Computed values

1. vacant O site near the interface of orthorhombic-phase Hf₀.₅Zr₀.₅O₂(100) on amorphous Al₂O₃, 1.9 Å into the amorphous Al2O3 from interface 2, at a site bonded to 3 Al, Fermi level at the VBM of orthorhombic Hf0.5Zr0.5O2, against O2 molecules: HSE06 hybrid DFT (remark: one site in one model; not converged with the cell's size; not checked against measurements) formation energy (charge +1) 3.43 eV, formation energy (charge 0) 6.44 eV
2. borophosphosilicate glass (Si₂₈B₆P₄O₇₅, B:P:Si = 3:2:14), reaction P=O + H2 → P(H)-OH of one molecule with one P=O bond, selected typical bond: 1.45 Å, bonds from target P to O: 1.45, 1.57, 1.57 and 1.58 Å, coordination of the double-bond O: 1 P: transition-state theory on r2SCAN+rVV10 (remark: not checked against measurements; the glass is a bond-switching model; no tunnelling or back reaction) log10 of the prefactor in s⁻¹ (including the zero-point term, 25 °C) 11.3, log10 of the rate constant in s⁻¹ (once the molecule is beside the bond, 400 °C) -6.0, log10 of the rate per bond in s⁻¹ (in equilibrium with the gas at 1 bar, 400 °C) -9.9, log10 of the prefactor in s⁻¹ (including the zero-point term, 400 °C) 11.0, log10 of the rate constant in s⁻¹ (once the molecule is beside the bond, 900 °C) 1.1, log10 of the rate per bond in s⁻¹ (in equilibrium with the gas at 1 bar, 900 °C) -2.9
3. monoclinic gallium oxide, Gaᵢ–Mg_Ga, charge +1, spin 1/2, on the Ga site with 6 O at a mean 2.00 Å, about C1 symmetry, nucleus: O with 2 Ga at 1.82 Å and 1 Mg at 2.05 Å, 2.92 Å from the atom with the most spin: HSE06 hybrid DFT (remark: this charge is never the stable one) net p spin on the atom (in its PAW sphere) 0.068 electrons
4. (111)-stacked superlattice of SrO and BaO, both in the sodium chloride structure, alternating 2 and 2 cation planes, zero stress: DFT-LDA (remark: not checked against measurements) energy relative to 0.5 rock-salt SrO + 0.5 rock-salt BaO 43.0 meV per formula unit